r2SCAN+rVV10 predicts that La2YHfAs4 (P2/m) has a g(EF) of 0.23 per eV per atom. DFT-r2SCAN predicts that Y4AlSe2S (P2/m) has a g(EF) of 0.36 per eV per atom. DFT-r2SCAN gives Nb4InAlC2 (P-6m2) a g(EF) of 0.44 per eV per atom. r2SCAN+rVV10 gives Ba2SrAg3Bi4 (P-4m2) a g(EF) of 0.14 per eV per atom. DFT-r2SCAN predicts that MoRu3P2 (Pmc21) has a g(EF) of 0.34 per eV per atom. DFT-r2SCAN gives Y3RhGa3Ge2 (P-62m) a g(EF) of 0.25 per eV per atom. DFT-r2SCAN gives Zr2Zn3Sn (Fmmm) a g(EF) of 0.35 per eV per atom. DFT-r2SCAN predicts that NiCuIn4 (I4/mcm) has a g(EF) of 0.36 per eV per atom.